DFT results

KVO9S2 (P212121); r²SCAN; net spin moment: 0.00 μ_B/atom
Sb2Te2S (Pm); r2SCAN+rVV10; net spin moment: 0.00 μ_B/atom
Ni7O8 (Pmmm); r2SCAN+U; net spin moment: 0.00 μ_B/atom
ZrYO2N (C2/c); r²SCAN; net spin moment: 0.00 μ_B/atom
MnB2O4 (C2221); r2SCAN+U; net spin moment: 0.00 μ_B/atom
B3SeS4 (Pm); HSE06+D3; net spin moment: 0.00 μ_B/atom
Pb2CdWO6 (Fm-3m); r²SCAN; net spin moment: 0.00 μ_B/atom
VMg3O4 (P21/m); r²SCAN; net spin moment: 0.00 μ_B/atom
CoK3O4 (I-42m); r2SCAN+U; net spin moment: 0.00 μ_B/atom
UAl2O6 (P-31m); r2SCAN+U; net spin moment: 0.00 μ_B/atom
A15 Ti3Ir (Pm-3n); GGA-PBE; net spin moment: 0.00 μ_B/atom
Cu2Sb2Si2O11 (C2/m); r2SCAN+D4 (remark: the magnetic order is undecided); net spin moment: 0.12 μ_B/atom
VNiF6 (R-3); r2SCAN+rVV10; net spin moment: 0.00 μ_B/atom
H3Si2BO4 (I41); GGA-PBE; net spin moment: 0.00 μ_B/atom
Mn2Mg3Na5Se10 (C2/m); GGA-PBEsol (remark: the magnetic order is undecided); net spin moment: 0.29 μ_B/atom
Co2WTiGe2 (I-42d); r²SCAN; net spin moment: 0.00 μ_B/atom
Ge3As2Te2 (R-3m); r2SCAN+rVV10; net spin moment: 0.00 μ_B/atom
Bi2Tl8O7 (P2); r²SCAN; net spin moment: 0.00 μ_B/atom
RbNiPdF5 (Amm2); r2SCAN+U; net spin moment: 0.00 μ_B/atom
VRb3Br3Cl2 (P63/mcm); r2SCAN+U; net spin moment: 0.00 μ_B/atom
CuLiBr4 (P-1); r2SCAN+rVV10; net spin moment: 0.00 μ_B/atom
huntite-type LaFe3B4O12; r²SCAN; net spin moment: 0.00 μ_B/atom
InMg2NaTe4 (Pmn21); r2SCAN+rVV10; net spin moment: 0.00 μ_B/atom
Zr3Lu2O9 (C2); r²SCAN; net spin moment: 0.00 μ_B/atom
Mn2OI2 (I4/mmm); HSE; net spin moment: 0.00 μ_B/atom
HgHfN2 (R-3m); r2SCAN+D4; net spin moment: 0.00 μ_B/atom
Lu2CdTe4 (Fd-3m); r2SCAN+rVV10; net spin moment: 0.00 μ_B/atom
Cs2BeSiS4 (C2); GGA-PBE; net spin moment: 0.00 μ_B/atom
CdIn2Se4 (I-42m); HSEsol; net spin moment: 0.00 μ_B/atom
SnHgSr (P63/mmc); r2SCAN+rVV10; net spin moment: 0.00 μ_B/atom
Al2MnTe4 (I-42m); r2SCAN+rVV10; net spin moment: 0.00 μ_B/atom
ScGdCl6 (R-3); r²SCAN; net spin moment: 0.88 μ_B/atom